Calculated properties

When ErMoB₄ in Cmmm is calculated with DFT-PBE (remark: 4f moments left out), the net magnetization is 0.0 μB/atom.
When orthorhombic La-123 is calculated with DFT-r2SCAN, the net magnetization is 0.0 μB/atom.